When Sr6Co2C6P5N (space group Pm, monoclinic) is calculated with PBEsol, the volume per atom is 20 Å³ per atom.